DFT results

CoAsS (Pmn21) was studied in rMS-RPBEl, where its electronic density of states near the Fermi level (within about 0.4 eV) equals 0.090 states/eV per atom.